## tetragonal Ni$_2$RhPt$_3$ intermetallic (P4/mmm)
r2SCAN + SOC results
magnetic anisotropy constant K: 2.93 MJ/m³
magnetic anisotropy energy (MAE): 0.50 meV per magnetic atom
magnetocrystalline anisotropy field μ₀H_A: 13 T
magnetic hardness parameter √(K/(μ₀M_s²)): 3.38
BH_max limit: 64 kJ/m³

## orthorhombic FeNiPd$_4$ intermetallic (Cmmm)
r2SCAN + SOC results
magnetic anisotropy constant K: 0.0097 MJ/m³
magnetic anisotropy energy (MAE): 0.0025 meV per magnetic atom

## orthorhombic Na2 O4 Se1 (Fddd), at 300 K
DFT-r2SCAN results
percentage share of four-phonon interactions in the scattering of heat-conducting phonons: 16

## tetragonal rubidium mercury tin iodide Rb$_2$Hg$_2$SnI$_4$ (I4/mmm)
r2SCAN+rVV10 results
electric field gradient (EFG) V$_{zz}$ at mercury nuclei: -16.7 ×10²¹ V/m²
Hg-site field-gradient asymmetry parameter: 0.00

## monoclinic Sr$_5$Ag intermetallic (C2/m)
DFT-r2SCAN results
magnetization M: 0.00 μB per atom

## trigonal ordered W$_{0.25}$Mo$_{0.75}$Te$_{0.5}$Se$_{1.5}$ (P3m1)
r2SCAN + SOC results
remark: The undoped crystal's own electrons and holes change the coefficient by 10 μV/K or more up to 10¹⁸ per cm³ at 600 K and up to 10²⁰ at 900 K, and the second set's often at heavier doping and lower temperature too. Those values, of which some even have their sign reversed, hang on the gap, and on giving electrons and holes the same relaxation time. r2SCAN usually makes a gap too narrow. HSE06 gives these bands a gap of 0.83 eV
intrinsic σ/τ along c at 300 K: 1.7e-07 ×10¹⁸ per Ω m s
intrinsic σ/τ along c at 600 K: 0.0011 ×10¹⁸ per Ω m s

## monoclinic Al2 Ba1 Ge2 O8 (C2/c), Al-on-Ge antisite defect, site 8f at 0.14 0.07 0.89, in the growth that favours it most
r2SCAN with HSE06 band edges results
remark: further charges may be stable
midgap formation energy: 0.96 eV

## CoPd2Au (R-3m)
r2SCAN + SOC results
orbital moment μ$_L$ of Pd for spins parallel to the a axis: 0.021 Bohr magnetons

## tetragonal Mn$_3$Fe$_4$ intermetallic (I4/mmm)
r2SCAN + SOC results
magnetic anisotropy constant K: -1.56 MJ/m³
magnetic anisotropy energy (MAE): -0.12 meV per magnetic atom

## trigonal ordered Cd$_{0.5}$Zn$_{0.5}$Te (P3m1), Gd at the Cd position
r2SCAN+rVV10 with HSE06 band edges results
remark: 4f levels left out
trap level E$_t$ − E$_v$ (+/0): 1.67 eV
trap depth E$_c$ − E$_t$ (+/0): 0.02 eV

## monoclinic rubidium lanthanum tungsten oxide RbLaW$_2$O$_8$ (C2/m), vanadium at the W position, site 4i at 0.3 0 0.07, in the growth that favours it most
r2SCAN with HSE06 band edges results
formation energy at the VBM for charge state +1: 0.44 eV

## Y2ZrRhPt2Zn3 (Amm2)
DFT-r2SCAN results
electric field gradient (EFG) V$_{zz}$ at platinum nuclei: 20.6 ×10²¹ V/m²
Pt-site field-gradient asymmetry parameter: 0.95

## tetragonal VMnGa$_2$ intermetallic (P4/mmm)
r2SCAN + SOC results
magnetic anisotropy constant K: -0.17 MJ/m³
magnetic anisotropy energy (MAE): -0.059 meV per magnetic atom

## monoclinic strontium aluminum niobium oxide Sr$_4$AlNbO$_8$ (P2$_1$/c), vacant Nb site, in the growth that favours it most
r2SCAN with HSE06 band edges results
remark: further charges may be stable
formation energy at the VBM for charge state -5: 14.86 eV

## orthorhombic nickel cobalt chromium sulfide NiCo$_3$Cr$_8$S$_{16}$ (Pmm2)
DFT-r2SCAN results
m(Ni): -1.33 Bohr magnetons

## Sr6TiO8 (Fm-3m), electrons
HSE06 + SOC results
Seebeck coefficient at 900 K and a carrier concentration of 1e+18 cm⁻³: -679 μV/K
Seebeck coefficient at 900 K and a carrier concentration of 1e+19 cm⁻³: -483 μV/K
Seebeck coefficient at 900 K and a carrier concentration of 1e+20 cm⁻³: -301 μV/K
Seebeck coefficient at 900 K and a carrier concentration of 1e+21 cm⁻³: -166 μV/K